{"formula": "Y4Te5Se", "sg": "C2/m, #12", "xc": "r²SCAN+rVV10", "electric field gradient Vzz at Se [×10²¹ V/m²]": -3.10, "electric field gradient asymmetry η at the selenium nucleus": 0.36}
{"formula": "Mo6ThK8O24", "sg": "P-1, #2", "xc": "r2SCAN", "electric field gradient Vzz at Th [×10²¹ V/m²]": 36.5, "electric field gradient asymmetry η at the thorium nucleus": 0.76, "magnitude of CQ(Th) [MHz]": 2744, "highest NQR transition frequency for Th [MHz]": 755}
{"formula": "La5Si2C2", "sg": "Pbam, #55", "xc": "r2SCAN", "electric field gradient Vzz at Si [×10²¹ V/m²]": -1.92, "electric field gradient asymmetry η at the silicon nucleus": 0.56, "electric field gradient Vzz at C [×10²¹ V/m²]": -3.32, "electric field gradient asymmetry η at the carbon nucleus": 0.32}
{"formula": "Y3FeC4", "sg": "Immm", "xc": "r2SCAN", "electric field gradient Vzz at Fe [×10²¹ V/m²]": -4.81, "electric field gradient asymmetry η at the iron nucleus": 0.94, "electric field gradient Vzz at C [×10²¹ V/m²]": -1.50, "electric field gradient asymmetry η at the carbon nucleus": 0.84}
{"formula": "ZrTlCsF6", "sg": "P312, #149", "xc": "r2SCAN", "electric field gradient Vzz at Cs [×10²¹ V/m²]": 2.47, "electric field gradient asymmetry η at the cesium nucleus": 0.00, "magnitude of CQ(Cs) [MHz]": 0.205, "highest NQR transition frequency for Cs [MHz]": 0.044, "electric field gradient Vzz at Tl [×10²¹ V/m²]": 8.87, "electric field gradient asymmetry η at the thallium nucleus": 0.00}
{"formula": "NaMgFeS3O12", "sg": "R-3, #148", "xc": "r²SCAN+U", "electric field gradient Vzz at Mg [×10²¹ V/m²]": -0.045, "electric field gradient asymmetry η at the magnesium nucleus": 0.00, "magnitude of CQ(Mg) [MHz]": 0.216, "highest NQR transition frequency for Mg [MHz]": 0.065, "electric field gradient Vzz at Fe [×10²¹ V/m²]": 0.71, "electric field gradient asymmetry η at the iron nucleus": 0.00}
{"formula": "C16H26N2S2", "sg": "P-1, #2", "xc": "r²SCAN+rVV10", "electric field gradient Vzz at N [×10²¹ V/m²]": -12.3, "electric field gradient asymmetry η at the nitrogen nucleus": 0.04, "magnitude of CQ(N) [MHz]": 6.10, "highest NQR transition frequency for N [MHz]": 4.63, "electric field gradient Vzz at S [×10²¹ V/m²]": 17.7, "electric field gradient asymmetry η at the sulfur nucleus": 0.81}
{"formula": "In2Ti6C", "sg": "Fm-3m, #225", "xc": "r2SCAN", "electric field gradient Vzz at Ti [×10²¹ V/m²]": -6.88, "electric field gradient asymmetry η at the titanium nucleus": 0.00, "magnitude of CQ(Ti) [MHz]": 41.1, "highest NQR transition frequency for Ti [MHz]": 8.81, "electric field gradient Vzz at In [×10²¹ V/m²]": 0.00, "electric field gradient Vzz at C [×10²¹ V/m²]": 0.00}